Calculations on the In–In complex (InGe–InGe) in alpha-germanium (net spin 1 μB at charge -1 and 0 μB at charge -2) with HISS (remark: the pair isn't bound at some charges; such barriers missed their lab check, and real ones can be far lower) yield an E_b,n (classical, CC diagram, q = -1 before capture) of 0.03 eV, a Marcus-theory energy barrier to electron capture, initial charge -1 of 0.03 eV and a ΔE_b for h⁺ capture (Marcus), initial charge state -2 of 0.46 eV. Calculations on an In atom (bonded to 4 O; to 5 O without the defect; 2.37 Å from the defect) at an O vacancy (charge +2; the missing O was bonded to 1 In and 2 Ga; nearest metals Ga at 2.0 Å, In at 2.4 Å, Ga at 3.0 Å, Ga at 3.1 Å and Ga at 3.2 Å) in amorphous In-Ga-Zn oxide (In:Ga:Zn = 1:2:1) with LAK on r2SCAN geometries (remark: such values missed their lab check, which had only other elements; a learned potential made the glass) yield a ¹¹⁵In nuclear quadrupole coupling constant (C_Q) of 293 MHz. Calculations on a freestanding NW (wire axis ∥ [110], D = 0.59 nm) of cubic tantalum nitride in Fm-3m, No. 225 (8 atoms per repeat, as Ta4N4, 300 K, current along the wire) with r²SCAN (remark: not checked against measurements; magnetic here, unlike the bulk, perhaps spuriously) yield a G_ball of 2.00 G₀, a Sharvin conductance per unit area of 0.566 ×10¹⁵ S/m², a per-area ballistic conductance ratio (G/A)/(G/A)_bulk of 0.344, a conductivity relative to bulk at the same constant relaxation time of 0.237 and a fraction of the ballistic conductance carried by the more conductive spin channel of 50 %. Calculations on one impact of a neutral 75 eV Ar atom on rearranged form of bare β-Si3N4(0001) (incident along the normal, aimed at a point 0.1 Å from the highest Si atom, on a line that passes 0.10 Å from Si 0.6 Å below the top and 1.66 Å from N at the top, slab at 0 K, at the moment of the greatest force on the projectile) with RPBE on r2SCAN geometries (remark: not checked against measurements; one trajectory, not a mean) yield an E_pot relative to the resting slab plus the isolated projectile of 38.13 eV. With RPBE, we obtain for a 6-atom Mg cluster on bare TiC(100) (unreacted with the surface) (remark: the same calculation in r2SCAN+rVV10 missed its lab check; a larger cell may hold a lower, longer shape) a heaped or upright form energy, taken relative to the flat-lying form of 0.65 eV. Calculations on the vacancy–C complex (VB–CN) in c-boron nitride (charge -1, spin 1/2, about Cs symmetry, nucleus: N with 4 B at 1.55 to 1.59 Å, 2.48 Å from the atom with the most spin, mean of 2 alike) with r2SCAN on HSE06 geometries (remark: in a test radical the isotropic part was over 25% off the all-electron value) yield a ¹⁴N isotropic hyperfine coupling constant of 5.40 MHz and a nitrogen-14 anisotropic hyperfine parameter (A∥ − a)/2 of 1.80 MHz. Calculations on the reaction H2O* + I* → HI* + OH* on Pt(111) with RPBE//rev-vdW-DF2 (remark: probably too high; no saddle, and the path may rise further; the top lies below the separated reactants or products) yield an E_max(proposed path) − ΣE(separately adsorbed reactants) of 2.05 eV. With transition-state theory with Eckart tunneling on PW6B95-D3(BJ)//ωB97X-D3(BJ), we obtain for the gas-phase activation of NH3 by Cu(acac) to give the oxidative addition product CuH(acac)(NH2) (acac: acetylacetonate) (remark: the same calculation in ωB97M-V missed its lab check on rates; needs a change of spin, so may be far slower; may be far slower at low pressure; a path in another spin may be far faster) a log10(k_∞/cm³ molecule⁻¹ s⁻¹) at 100 °C on the triplet surface of -46.3, a log10(k_∞/cm³ molecule⁻¹ s⁻¹) at 200 °C on the triplet surface of -39.2, a log10(k_∞/cm³ molecule⁻¹ s⁻¹) at 300 °C on the triplet surface of -34.5 and a log10(k_∞/cm³ molecule⁻¹ s⁻¹) at 400 °C on the triplet surface of -31.2.